Task: estimate the BEEF-vdW result for LaO₄Pt (space group P-1).
Answer: density of states within about 0.4 eV of the Fermi energy 0.569 states/eV per atom

Task: estimate the HSE06 hybrid DFT result for the (11-20) face of HoKS₂ (space group R-3m) (4.0 Å slab) (remark: not the ground state).
Answer: theoretical bandgap energy 3.91 eV

Task: estimate the GGA-PBEsol result for Y2TaNbN4O2 (space group C2).
Answer: longitudinal wave speed c_L in a polycrystal 6.733 km/s, transverse wave speed c_T in a polycrystalline solid 3.513 km/s and Debye temperature from elastic constants 507.8 K

Task: estimate the GGA-PBEsol result for the (10-10) face of Co₃GeY₂ (space group P6₃/mmc) (13.4 Å slab).
Answer: density of states within about 0.2 eV of the Fermi energy 1.196 states/eV per atom, near-E_F spin polarization -12.75 % and maximum local spin moment 0.984 μ_B